First-principles data

Crystal  Symmetry  System  Functional  Result
orthorhombic Mg₂Cd₂SSeTe₂  Pmm2  +1% biaxial strain in the (001) plane, other dimensions held  PBE  hole mass (harmonic mean over directions) 0.312 m_e; energy relative to the unstrained cell 1.413 meV/atom; mean in-plane stress, positive in tension 0.870 GPa
WTiN2  P3m1  -  PET-OMat-S (machine-learned potential)  volume 10.1 Å³ per atom
InGa2P3  P3m1  -  PBE+D3(BJ)  theoretical smallest direct gap 0.868 eV
monoclinic Ge₂STe  Cm  at 4 GPa  r2SCAN  volume 22.3 Å³ per atom